Q: What does optB88-vdW//rev-vdW-DF2 give for SiFI3(ads) → SiI3(ads) + F(ads) on Si-terminated Mo5Si3(110) (remark: the same calculation in rev-vdW-DF2 missed its lab check; the path may rise further; only an estimate, as no saddle converged; further bonds break past the saddle)?
A: The transition-state energy relative to the adsorbed reactant is 0.02 eV and the energy of the activated complex relative to the reactant in the gas phase is -0.85 eV.

Q: What does r2SCAN meta-GGA give for the O_i-Va_Al complex in CuAl2 in I4/mcm (remark: not checked against measurements)?
A: The relative formation energy of O (most stable site = 0) under extreme Cu-rich conditions, at which a native defect forms at no energy cost is 0.78 eV, the relative formation energy of O (most stable site = 0) under extreme Al-rich conditions, at which a native defect forms at no energy cost is 1.22 eV and the formation energy above that of the most favorable O site, for chemical potentials at the middle of their allowed range is 1.00 eV.

Task: estimate the r²SCAN+rVV10 result for a gain peak (mostly the bend of CH bonded to two C and Hf) in the infrared difference spectrum (after less before, reacting groups only, field normal to the surface, 20 cm-1 line width) of the step HfCp(NMe2)3 → Hf(C5H5)(NMe2)2* + NMe2* on bare Si(100), with buckled dimers (p(2×2)) (1.2 nm² cell) (remark: the product may have lower forms).
Answer: ω_harm 1034 cm-1

Q: What does harmonic transition-state theory on rev-vdW-DF2 give for scission of surface-bound CC(O)O into surface-bound CO2 and a carbon adatom on Rh(100) (remark: this method missed its lab check on barriers)?
A: The log10 of the rate constant of the forward reaction in s⁻¹ at 200 °C is 10.0, the log10 of the rate constant of the forward reaction in s⁻¹ at 300 °C is 10.7, the log10 of the rate constant of the forward reaction in s⁻¹ at 400 °C is 11.1 and the log10 of the backward rate constant in site⁻¹ s⁻¹ at 300 °C and unit coverages is 2.7.